{"compound": "Mo(cyclo[C(CH2)CHCHCHCHCH])(PhMe) adsorbed on Mo(110) precovered with 9.1 O per nm²", "system": "supercell area of 1.75 nm²", "method": "RPBE//rev-vdW-DF2", "remark": "the same calculation in rev-vdW-DF2 missed its lab check on clean surfaces; an adsorbate's ring lies on the surface, and has nearly left its metal; it binds differently on the clean surface", "adsorption energy difference from the bare surface (positive if weaker) [eV]": 2.09}
{"compound": "Al(CH3)2 adsorbed on Al-terminated θ-CuAl2(001) precovered with 1.1 iPr-amd per nm²", "system": "1.83 nm² cell, iPr-amd: N,N'-diisopropylacetamidinate", "method": "optB88-vdW//rev-vdW-DF2", "remark": "the same calculation in rev-vdW-DF2 missed its lab check on clean surfaces; the clean surface's cell may differ in width", "adsorption energy difference from the bare surface (positive if weaker) [eV]": -0.07}
{"compound": "Ni(CO)4 adsorbed on Ni-terminated δ-Ni2Si(100) (axes b < a < c) precovered with 4.8 I per nm²", "system": "supercell area of 1.05 nm²", "method": "RPBE//rev-vdW-DF2", "remark": "the same calculation in rev-vdW-DF2 missed its lab check on clean surfaces; the layer rearranges into a higher form than its reference, and a lower one may exist; it may split as it lands; an adsorbed state may be short-lived", "adsorption energy difference from the bare surface (positive if weaker) [eV]": 1.32}
{"compound": "CoCl2 on the Al/Co-terminated (110) surface of CoAl at an initial Cl coverage of 6.6 atoms nm⁻²", "system": "supercell area of 0.91 nm²", "method": "rev-vdW-DF2", "remark": "this method missed its lab check on clean surfaces; it may split as it lands", "adsorption energy difference from the bare surface (positive if weaker) [eV]": 1.03}
{"compound": "Al(CH3)2 adsorbed on an aluminum-terminated RuAl(100) slab precovered with 16.7 oxygen atoms per nm²", "system": "supercell area of 1.07 nm²", "method": "r2SCAN+rVV10//rev-vdW-DF2", "remark": "the same calculation in rev-vdW-DF2 missed its lab check on clean surfaces; the surface itself rearranges; the layer rearranges into a lower form than its reference; an adsorbed state may be short-lived; it binds differently on the clean surface", "adsorption energy difference from the bare surface (positive if weaker) [eV]": -2.78}
{"compound": "SiH3N(CH3)2 adsorbed on Ni/Si-terminated NiSi(111) precovered with 6.9 Cl per nm²", "system": "1.16 nm² cell", "method": "optB88-vdW//rev-vdW-DF2", "remark": "the same calculation in rev-vdW-DF2 missed its lab check on clean surfaces; an adsorbed state may be short-lived; it may split as it lands", "adsorption energy difference from the bare surface (positive if weaker) [eV]": 0.43}
{"compound": "SiH2I2 adsorbed on the Cl-precovered Si-terminated C54-TiSi2(111) surface (10.3 Cl/nm²)", "system": "supercell area of 1.36 nm²", "method": "optB88-vdW//rev-vdW-DF2", "remark": "the same calculation in rev-vdW-DF2 missed its lab check on clean surfaces; the surface itself rearranges; the layer rearranges into a lower form than its reference; a pose with a barely broken bond is lower; an adsorbed state may be short-lived; it may split as it lands; the layer has a lower arrangement that the search missed; may include a further rebuilding of the surface; it binds differently on the clean surface", "adsorption energy difference from the bare surface (positive if weaker) [eV]": -0.10}
{"compound": "WOF4 adsorbed on Si-terminated tetragonal WSi2(112) precovered with 4.8 CH3 per nm²", "system": "1.24 nm² cell", "method": "RPBE//rev-vdW-DF2", "remark": "the same calculation in rev-vdW-DF2 missed its lab check on clean surfaces; it binds differently on the clean surface", "adsorption energy difference from the bare surface (positive if weaker) [eV]": 0.06}
{"compound": "Ru(Me-amd)2(CO)2 adsorbed on Ru(10-15) precovered with 5.9 CH3 per nm²", "system": "1.69 nm² cell, Me-amd: N,N'-dimethylacetamidinate", "method": "RPBE//rev-vdW-DF2", "remark": "the same calculation in rev-vdW-DF2 missed its lab check on clean surfaces; the layer rearranges into a higher form than its reference, and a lower one may exist; an adsorbed state may be short-lived; the search may have missed a lower arrangement of the layer", "adsorption energy difference from the bare surface (positive if weaker) [eV]": 5.25}
{"compound": "AlH(CH3)2 on the Al/Sc-terminated (111) surface of Al3Sc at an initial I coverage of 5.2 atoms nm⁻²", "system": "supercell area of 1.16 nm²", "method": "rev-vdW-DF2", "remark": "this method missed its lab check on clean surfaces; an adsorbed state may be short-lived; it binds differently on the clean surface", "adsorption energy difference from the bare surface (positive if weaker) [eV]": 0.45}
{"compound": "(CH3)3CNH2 adsorbed on Rh(111) precovered with 1.9 (Cp) per nm²", "system": "1.57 nm² cell", "method": "r2SCAN+rVV10//rev-vdW-DF2", "remark": "the same calculation in rev-vdW-DF2 missed its lab check on clean surfaces; the slab's lower magnetic state isn't used; the clean surface's cell may differ in width", "adsorption energy difference from the bare surface (positive if weaker) [eV]": 0.22}
{"compound": "Si3H8 adsorbed on Si-terminated NiSi2(111) precovered with 15.6 Ni per nm²", "system": "1.15 nm² cell", "method": "rev-vdW-DF2", "remark": "this method missed its lab check on clean surfaces; an adsorbate has partly split; it may split as it lands; it binds differently on the clean surface", "adsorption energy difference from the bare surface (positive if weaker) [eV]": -2.77}
{"compound": "CoCp2 adsorbed on Co/Si-terminated CoSi(100) precovered with 5.1 CH3 per nm²", "system": "supercell area of 1.56 nm²", "method": "r2SCAN+rVV10//rev-vdW-DF2", "remark": "the same calculation in rev-vdW-DF2 missed its lab check on clean surfaces; the energy of spin polarization is rev-vdW-DF2's; the slab's lower magnetic state isn't used", "adsorption energy difference from the bare surface (positive if weaker) [eV]": 0.69}
{"compound": "SiH2I adsorbed on Si-terminated CoSi2(111) precovered with 2.7 Me-amd per nm²", "system": "1.49 nm² cell, Me-amd: N,N'-dimethylacetamidinate", "method": "RPBE//rev-vdW-DF2", "remark": "the same calculation in rev-vdW-DF2 missed its lab check on clean surfaces; an adsorbed state may be short-lived; the layer has a lower arrangement that the search missed; the clean surface's cell may differ in width", "adsorption energy difference from the bare surface (positive if weaker) [eV]": 0.39}
{"compound": "CH3 adsorbate on Ir(111) precovered with acetylacetonate (acac) at an areal density of 1.9 nm⁻²", "system": "1.61 nm² cell, acac: acetylacetonate", "method": "rev-vdW-DF2", "remark": "this method missed its lab check on clean surfaces; the clean surface's cell may differ in width", "adsorption energy difference from the bare surface (positive if weaker) [eV]": 0.00}
{"compound": "TaF5 adsorbed on Si-terminated TaSi2(10-12) precovered with 6.5 I per nm²", "system": "1.53 nm² cell", "method": "r2SCAN+rVV10//rev-vdW-DF2", "remark": "the same calculation in rev-vdW-DF2 missed its lab check on clean surfaces; the surface itself rearranges; an adsorbed state may be short-lived; the search may have missed a lower arrangement of the layer; it binds differently on the clean surface", "adsorption energy difference from the bare surface (positive if weaker) [eV]": 0.26}